DFT results

We ran r2SCAN on GaInBN3 [P3m1] and found that its mean electron mass is 0.18 electron masses.
We ran LDA on Ti3NiSi4 [Pm] (+1.5% uniaxial strain along [010]) and found that its lattice constant a is 4.911 Å, its lattice constant b is 3.875 Å, its lattice constant c is 5.827 Å, its density is 4.843 g/cm³, its mean distance to the nearest neighbour is 2.416 Å and its shortest distance from Ni to its first shell of neighbours is 2.266 Å.